formula & space group & system & functional & remark & result \\
\hline
Si (elemental silicon) & - & scandium at an interstitial site, charge +2, spin 1/2, about C3v symmetry, nucleus: Si with 4 Si at 2.35 to 2.47 Å and 1 Sc at 2.77 Å, 2.77 Å from the atom with the most spin, mean of 3 alike & DD-PBE0 on HSE06 geometries & the isotropic part lacks core polarization & isotropic ²⁹Si hyperfine coupling a 5.50 MHz; axial ²⁹Si hyperfine coupling b (A∥ = a + 2b) -1.08 MHz \\
monoclinic InGaZnO₄ (indium gallium zinc oxide) & P2/m & antisite zinc on the gallium sublattice, Ga and Zn ordered in rows, charge +1, spin 1, about Cs symmetry, nucleus: Ga with 5 O at 1.85 to 2.15 Å, 1.93 Å from the atom with the most spin, mean of 2 alike & PBEsol on HSE06 geometries & - & net spin on the atom (in its Voronoi cell) -0.004 electrons \\
pristine AlN(101̄0) & - & surface N atom (bonded to 3 Al, and to Si of the adsorbate; 0.2 Å above the adsorbate-free surface's top heavy atom) beside reacted SiMe3(NMe2) (split into C4H12NSi (on Al and N) and CH3 (on Al)), at a coverage of 1.08/nm² & r2SCAN ΔSCF on r2SCAN+rVV10 geometries & its lab check passed, but had no case like this; other products may be lower & core-level N 1s binding energy (from the vacuum level of the adsorbate-free surface, calibrated to one measured line) 402.08 eV; core-level N 1s binding-energy shift (relative to the substrate's own line) 0.98 eV; initial-state part of the N 1s shift (relative to the substrate's own line) 0.83 eV; final-state (screening) part of the N 1s shift (relative to the substrate's own line) 0.15 eV \\
(bis(trimethylsilyl)amido)diethylindium adsorbed on α-cristobalite SiO2(101) with 4.9 single silanols per nm² & - & coverage 0.61 per nm², intact & r2SCAN+rVV10 & - & deformation energy of the surface 0.33 eV; deformation energy of the adsorbate 0.34 eV; interaction energy of the deformed adsorbate and surface -1.84 eV; nonlocal dispersion term of the adsorption energy -0.73 eV \\
Cu(111) (clean surface) & - & RuO4 adsorbed on a full inhibitor layer of acetic acid (bound by AcOH → C2H3O2* + ½ H2; 6.7 per nm²), supercell area of 1.48 nm² & r2SCAN+rVV10 & not checked against measurements; the adsorbed precursor is ionized, so this holds only at about one per cell & molecular adsorption energy (negative if bound) -0.90 eV \\
*CH₂NH → *CH₂N + *H over Ru(0001) & - & - & harmonic transition-state theory on rev-vdW-DF2 & this method missed its lab check on barriers & log10 of the forward rate constant in s⁻¹ (200 °C) 6.9; log10 of the forward rate constant in s⁻¹ (300 °C) 8.0; log10 of the forward rate constant in s⁻¹ (400 °C) 8.8; log10 of the backward rate constant in s⁻¹ (300 °C, per site at unit coverages) 1.1; log10 of the reaction probability per collision from the gas (300 °C) 0.0 \\
cubic CaF₂ (calcium difluoride) & Fm3̄m & oxygen at an interstitial site & DD-RSH-CAM & a lower state may be missing; the guest may have taken a host atom's site; this method missed its lab check & lowest stable charge -2 e \\
m-hafnium dioxide & - & substitutional tantalum on the hafnium site, charge 0, spin 1/2, about C1 symmetry, nucleus: O with 1 Ta at 2.15 Å and 3 Hf at 2.15 to 2.24 Å, 2.15 Å from the atom with the most spin & PBEsol on HSE06 geometries & - & isotropic ¹⁷O hyperfine coupling a 1.49 MHz; axial ¹⁷O hyperfine coupling b (A∥ = a + 2b) -3.66 MHz; net spin on the atom (in its Voronoi cell) 0.040 electrons \\
MeCHO adsorbed on Mo(110), with half a layer of O in threefold hollows (2×1) & - & coverage 0.89 per nm², intact & rev-vdW-DF2 & - & shortest bond from adsorbate O to surface Mo 2.06 Å \\
beta-trisilicon tetranitride & P6₃/m & substitutional antimony on the nitrogen site, charge -1, spin 1/2, on the N site with 3 Si at a mean 1.74 Å, about Cs symmetry, nucleus: N with 3 Si at 1.71 to 1.73 Å, 4.51 Å from the atom with the most spin, mean of 2 alike & DFT-HSE06 & this charge is never the stable one & isotropic ¹⁴N hyperfine coupling a 4.90 MHz; axial ¹⁴N hyperfine coupling b (A∥ = a + 2b) 0.32 MHz; quadrupole coupling eQVzz/h of ¹⁴N -2.09 MHz; field-gradient asymmetry η 0.24; net spin on the atom (in its Voronoi cell) 0.008 electrons; net s spin on the atom (in its PAW sphere) 0.002 electrons \\
orthorhombic palladium monogermanide & - & at the r2SCAN equilibrium geometry, lattice constants ordered b < a < c & DFT-PBEsol & - & ballistic conductance per area (across the (111) plane) 0.515 ×10¹⁵ S/m² \\